Q: What does GGA-PBE give for RuHf2N3 (P-3m1)?
A: The volume is 11.1 Å³ per atom.

Task: estimate the PET-OMat-S (machine-learned potential) result for Sn2In2Pd3Co3 (Pmm2).
Answer: volume 17.7 Å³ per atom

Q: What does GFN1-xTB (tight binding) give for Ga2AlP3 (I-4m2)?
A: The volume is 22.1 Å³ per atom.

Task: estimate the Stillinger-Weber (force field) result for Cd4SSe3 (Cm) (uniaxial strain ∥ [010]: +3%).
Answer: volume 27.4 Å³ per atom